Ba3V2O3S4 (P63), (10-11) surface, ending in BaS over V, from the bulk band edges / r²SCAN / ionization potential: 3.6 eV
tetragonal AlTiNbO6 (P42nm), (1 1 0) facet, 3 O termination above Al2Ti2Nb2O6, from the bulk band edges / HSE06 / ionization potential: 8.4 eV
monoclinic MgAu2F8 (C2/m), (1 1 -1) facet, F termination above F, Au (out of AuF), F (out of AuF), F and Mg, from the bulk band edges / HSE06 / ionization potential: 9.6 eV
hexagonal RbMgCl3 (rubidium magnesium chloride) (P63/mmc), (10-10) facet, 2 Cl termination above RbMg2Cl, from the bulk band edges / HSE06 / ionization potential: 7.8 eV
α-silver antimony sulfide (C2/c), (3 1 -2) facet, 3 S termination above S, from the bulk band edges / r²SCAN / ionization potential: 5.6 eV
monoclinic Ga2Si2O7 (P21/c), (0 0 1) facet, half a plane of O termination above GaO, from the bulk band edges / r²SCAN / ionization potential: 9.2 eV
monoclinic RhSi3P3 (P21), (1 0 0) facet, half a plane of Si termination above Si2P, from the bulk band edges / HSE06 / ionization potential: 5.8 eV
monoclinic BaSeF (C2/m), (1 0 -1) facet, Ba termination above Se, from the bulk band edges / HSE06 / ionization potential: 4.6 eV
rhombohedral Sr6YFe(BO3)6 (R-3), (11-20) facet, SrO termination above Sr, from the bulk band edges / r2SCAN+U / ionization potential: 4.2 eV
monoclinic K2AgF4 (potassium tetrafluoroargentate(II)) (P21/c), (1 0 -2) facet, K termination above F and F, from the bulk band edges / HSE06 / ionization potential: 6.5 eV
tetragonal AgHg2AlSe4 (I-42m), (0 0 1) facet, half a plane of Hg termination above 2 Se, from the bulk band edges / r2SCAN+rVV10 / ionization potential: 5.5 eV
orthorhombic Na5MnO4 (Pmn21), (1 0 0) facet, Na termination above Na and O, from the bulk band edges / r2SCAN+U / ionization potential: 3.3 eV